Ba3GaS4Cl in Pnma, #62 by r²SCAN+rVV10 -> Bader partial charge averaged over Ba sites 1.52 e, Bader partial charge averaged over Ga sites 1.27 e, Bader partial charge averaged over S sites -1.25 e, Bader partial charge averaged over Cl sites -0.84 e
Ba2Bi in P4/nmm, #129 by r²SCAN+rVV10 -> Bader partial charge averaged over Ba sites 1.02 e, Bader partial charge averaged over Bi sites -1.87 e
La5PTe5 in C2/m, #12 by r²SCAN+rVV10 -> Bader partial charge averaged over La sites 1.64 e, Bader partial charge averaged over P sites -1.88 e, Bader partial charge averaged over Te sites -1.26 e
Rb5CmO4 in Pmmn, #59 by r²SCAN+rVV10 -> Bader partial charge averaged over Rb sites 0.79 e, average Bader charge of Cm 1.82 e, Bader partial charge averaged over O sites -1.44 e
Ba2CrTiSe6 in P-3m1, #164 by r²SCAN+rVV10 -> Bader partial charge averaged over Ba sites 1.51 e, Bader partial charge averaged over Cr sites 1.20 e, Bader partial charge averaged over Ti sites 1.71 e, Bader partial charge averaged over Se sites -0.99 e
CaY2Pd4Ga2 in C2/m, #12 by r2SCAN -> Bader partial charge averaged over Ca sites 1.43 e, Bader partial charge averaged over Y sites 1.68 e, Bader partial charge averaged over Pd sites -1.16 e, Bader partial charge averaged over Ga sites -0.08 e
MgSe2 in C2/m, #12 by r²SCAN+rVV10 -> Bader partial charge averaged over Mg sites 1.67 e, Bader partial charge averaged over Se sites -0.83 e
Rb3Ba2USe6 in C2/m by r²SCAN+rVV10 -> Bader partial charge averaged over Rb sites 0.79 e, Bader partial charge averaged over Ba sites 1.43 e, Bader partial charge averaged over U sites 2.05 e, Bader partial charge averaged over Se sites -1.22 e